Compound  Space group  System  Theory  Remark  ¹¹⁵In isotropic hyperfine constant [MHz]  ¹¹⁵In anisotropic HF coupling A<sub>aniso</sub> (A∥ = A<sub>iso</sub> + 2A_aniso) [MHz]
bixbyite indium(III) oxide  Ia-3, no. 206  Ga-Zn pair (GaIn–ZnIn), charge 0, spin 1/2, on the In site with 6 O at a mean 2.18 Å and the In site with 6 O at a mean 2.19 Å, about C1 symmetry, nucleus: In with 6 O at 2.13 to 2.27 Å, 4.83 Å from the atom with the most spin  r2SCAN on HSE06 geometries  a lower, rearranged state exists; the isotropic part lacks core polarization  -41.5  1.62
InP (indium(III) phosphide)  -  P-on-In antisite defect (PIn), charge +1, spin 1/2, about C3v symmetry, nucleus: In with 4 P at 2.56 Å, 6.46 Å from the atom with the most spin, mean of 3 alike  r2SCAN on HSE06 geometries  its structure isn't quite that of the measured centre; the isotropic part lacks core polarization; in a test radical the isotropic part was over 25% off the all-electron value  44.6  2.43